First-principles data

[DFT (r2SCAN)] Pr4Sc3Rh5O18 (P21/c, No. 14) (remark: without LO-TO splitting): highest zone-center phonon frequency = 728 cm-1
[DFT (r2SCAN)] BeHCl (I-4m2): volume = 15.6 Å³/atom
[perturbation theory (r2SCAN)] BeAl2O4 (Pnma, No. 62), temperature: 300, bands: hse06, carriers: holes, doping: 19: electronic permittivity, as AMSET was given it = 3.0
[DFT (r2SCAN)] Li3NiMoO5 (P-1, No. 2) (remark: the magnetic order is undecided): net magnetic moment = 0.20 μB/atom
[DFT (r2SCAN)] KBeSb (P63/mmc, No. 194): net magnetic moment = 0.00 μB/atom
[DFT (r2SCAN)] Ra2TiSnO6 (P63mc): calculated Kane energy of the transition across the least direct gap = 0.00 eV
[DFT (r2SCAN)] MoTc2Al (Fm-3m): volume = 14.5 Å³/atom
[DFT (r2SCAN)] trigonal YOF: static dielectric constant = 12.3
[r2SCAN+rVV10] Sr4SiI4 (C2/m): formation energy = -1.51 eV/atom
[DFT (r2SCAN)] Lu4C3 (I-43d, No. 220): shear modulus = 43 GPa, Young's modulus = 114 GPa
[DFT (r2SCAN)] Mg2ZnWN4 (I-42m, No. 121): calculated band gap = 2.41 eV
[DFT (r2SCAN)] Li4Cu2SbAs (I-42d): density-of-states mass of the electrons = 1.27 mₑ, electron mass in the lightest direction = 0.38 mₑ, electron mass in the heaviest direction = 0.40 mₑ, electrons' distance to the next band at their edge = 0.00 eV, density-of-states mass of the holes = 1.07 mₑ, hole mass in the lightest direction = 0.26 mₑ
[DFT (r2SCAN)] ScSnH (P-6m2, No. 187): phonon-limited resistivity at 300 K = 24.5 μΩ cm
[DFT (r2SCAN)] ZnBe3Te4 (P-43m, No. 215): net magnetic moment = 0.00 μB/atom
[r2SCAN, from the optical spectrum] LiMgPd (P4/nmm, No. 129): plasma energy of the free electrons = 6.66 eV
[r2SCAN+rVV10] NaBeSnF7 (P21/c, No. 14): density = 2.89 g/cm³, cohesive energy = 4.49 eV/atom
[DD-r2SCANH with spin-orbit coupling] BiInO3 (Pnma, No. 62): calculated band gap = 3.89 eV
[r2SCAN+rVV10] In2TeSe2 (Cm, No. 8): density-of-states mass of the electrons = 0.119 mₑ, electron mass in the lightest direction = 0.118 mₑ, electron mass in the heaviest direction = 0.14 mₑ, electrons' distance to the next band at their edge = 1.22 eV, density-of-states mass of the holes = 4.69 mₑ, hole mass in the lightest direction = 0.987 mₑ
[DFT (r2SCAN)] Li2RuSi (F-43m): highest vibration at Γ, without the longitudinal shift = 482 cm⁻¹, lowest optical vibration = 270 cm⁻¹, root-mean-square frequency of the vibrations = 343 cm⁻¹
[DFT (r2SCAN)] KAlF4 (Ima2, No. 46): net magnetic moment = 0.00 μB/atom
[DFT (r2SCAN)] NaTi2CO2 (P-3m1, No. 164): energy above competing phases = -34 meV/atom, states at Fermi level = 0.21 per eV per atom
[DFT (r2SCAN)] PtSi2As2 (P21, No. 4): volume = 18.4 Å³/atom
[r2SCAN+rVV10] YBCl (Cmcm, No. 63): ratio of the second-greatest to the greatest of the three principal plasma energies = 0.48
[r2SCAN+rVV10] Rb2I3Br (Cmcm, No. 63): volume = 45.9 Å³/atom